We ran PBE0-D3(BJ)//ωB97X-D3(BJ) on an intermediate species in the vapor-phase ligand exchange of In(CH3)3 with BH3 producing InH(CH3)2 and BH2CH3 (singlet, both breaking and forming bonds present) (remark: not checked against measurements) and found that its relative enthalpy at 298 K (vs. separated reactants) is -132.7 kJ mol⁻¹. When the product complex of the gas-phase ligand exchange AlCl3 + AlH(CH3)2 → AlHCl2 + Al(CH3)2Cl (singlet) is calculated with r2SCAN-D4//ωB97X-D3(BJ) (remark: not checked against measurements), the relative enthalpy at 298 K (vs. separated reactants) is -158.6 kJ mol⁻¹. We ran PW6B95-D3(BJ)//ωB97X-D3(BJ) on the pre-reaction complex of the gas-phase reaction WF6 + Si(NH2)3 → WF5 + SiF(NH2)3 (doublet; second reactant: a molecular model of a K centre, which is a threefold Si with an unpaired electron; surface modeled: silicon nitride) (remark: not checked against measurements; strong spin-orbit coupling is left out) and found that its relative enthalpy at 298 K (vs. separated reactants) is -15.3 kJ mol⁻¹. When the product complex of the gas-phase ligand exchange HfCl4 + Al(N(CH3)2)3 → Hf(N(CH3)2)Cl3 + Al(N(CH3)2)2Cl (multiplicity = 1) is calculated with PW6B95-D3(BJ)//ωB97X-D3(BJ) (remark: not checked against measurements), the relative enthalpy at 298 K (vs. separated reactants) is -195.3 kJ mol⁻¹. When the pre-abstraction complex for TiCl4 + H → TiCl3 + HCl (gas phase) (doublet state) is calculated with PW6B95-D3(BJ)//ωB97X-D3(BJ) (remark: not checked against measurements), the relative enthalpy at 298 K (vs. separated reactants) is -1.2 kJ mol⁻¹. When the entrance-channel complex of the gas-phase ZrF4 + Zn(C2H5)2 → Zr(C2H5)F3 + Zn(C2H5)F exchange reaction (multiplicity = 1) is calculated with r2SCAN-D4//ωB97X-D3(BJ) (remark: not checked against measurements), the relative enthalpy at 298 K (vs. separated reactants) is -23.6 kJ mol⁻¹. When the reactant complex of the gas-phase reaction HfCl4 + cyclo[OSiH2OSiH2OSiH2] → Hf(OSiH2OSiH2OSiH2Cl)Cl3 (singlet; second reactant: a molecular model of a siloxane ring of three Si; surface modeled: silica) is calculated with r2SCAN-D4//ωB97X-D3(BJ) (remark: not checked against measurements), the relative enthalpy at 298 K (vs. separated reactants) is -39.9 kJ mol⁻¹. We ran PW6B95-D3(BJ)//ωB97X-D3(BJ) on the entrance-channel complex of the gas-phase AlH(CH3)2 + AlCl3 → AlH(CH3)Cl + Al(CH3)Cl2 exchange reaction (multiplicity = 1) (remark: not checked against measurements) and found that its relative enthalpy at 298 K (vs. separated reactants) is -152.8 kJ mol⁻¹. When the product complex of the gas-phase ligand exchange Cu(acac)2 + AlH(CH3)2 → CuH(acac) + Al(acac)(CH3)2 (doublet; acac: acetylacetonate) is calculated with PBE0-D3(BJ)//ωB97X-D3(BJ) (remark: not checked against measurements), the relative enthalpy at 298 K (vs. separated reactants) is -159.6 kJ mol⁻¹. When the entrance-channel complex of the gas-phase NbBr5 + AlI3 → NbBr4I + AlBrI2 exchange reaction (multiplicity = 1) is calculated with PBE0-D3(BJ)//ωB97X-D3(BJ) (remark: not checked against measurements), the relative enthalpy at 298 K (vs. separated reactants) is -58.3 kJ mol⁻¹. When an intermediate formed en route to MoH(BH2O)F4 in the gas-phase addition reaction between MoOF4 and BH3 (singlet, both breaking and forming bonds present) is calculated with PW6B95-D3(BJ)//ωB97X-D3(BJ) (remark: not checked against measurements), the relative enthalpy at 298 K (vs. separated reactants) is -28.7 kJ mol⁻¹. When the product complex of the gas-phase ligand exchange SiH3N(CH3)2 + Al(C2H5)3 → SiH2(CH2CH3)(N(CH3)2) + AlH(C2H5)2 (multiplicity = 1) is calculated with PW6B95-D3(BJ)//ωB97X-D3(BJ) (remark: not checked against measurements), the relative enthalpy at 298 K (vs. separated reactants) is -114.1 kJ mol⁻¹. We ran PBE0-D3(BJ)//ωB97X-D3(BJ) on the pre-reactive complex of the abstraction MoI4 + SiH3 → MoI3 + SiH3I in the gas phase (2S + 1 = 4) (remark: not checked against measurements) and found that its relative enthalpy at 298 K (vs. separated reactants) is -84.9 kJ mol⁻¹. We ran r2SCAN-D4//ωB97X-D3(BJ) on the reactant complex of the gas-phase protolysis Ni(tmeda)Cl2 + HCOOH → Ni(tmeda)(HCOO)Cl + HCl (triplet; tmeda: tetramethylethylenediamine) (remark: not checked against measurements) and found that its relative enthalpy at 298 K (vs. separated reactants) is -64.7 kJ mol⁻¹. We ran PBE0-D3(BJ)//ωB97X-D3(BJ) on an intermediate species in the vapor-phase ligand exchange of ScBr3 with AlH(CH3)2 producing ScHBr2 and Al(CH3)2Br (singlet, both breaking and forming bonds present) (remark: not checked against measurements) and found that its relative enthalpy at 298 K (vs. separated reactants) is -157.6 kJ mol⁻¹. We ran r2SCAN-D4//ωB97X-D3(BJ) on the gas-phase adduct of TaI5 with SiH3N(CH3)2 preceding ligand exchange to Ta(N(CH3)2)I4 and SiH3I (multiplicity = 1) (remark: not checked against measurements) and found that its relative enthalpy at 298 K (vs. separated reactants) is -33.7 kJ mol⁻¹.